Computed values

Calculations on an ordered monolayer of the silanetriol C6H7F9O3Si (O-H* + R-Si(OH)3 → O-Si(OH)2R* + H2O, R = 1H,1H,2H,2H-perfluorohexyl) on α-quartz SiO2(0001) with 9.7 geminal silanols per nm² (2.44 molecules per nm², 1 per cell) with rev-vdW-DF2 (remark: not checked against measurements; the silanes aren't cross-linked) yield a reaction energy per molecule relative to the uncoated surface and gas-phase molecules (negative = favorable) of -0.86 eV and an area-normalised energy of reaction between the uncoated substrate and the vapour (negative when exothermic) of -2.1 eV/nm².

Calculations on an O atom (bonded to 2 In and 1 Ga at 1.86 to 2.21 Å) in low-density amorphous InGaZnO$_4$ (4.75 g/cm³) (pristine structure from quench run 8) with LAK on r2SCAN geometries (remark: such values missed their lab check; a learned potential made the glass) yield an oxygen-17 quadrupolar coupling C_Q of 4.67 MHz.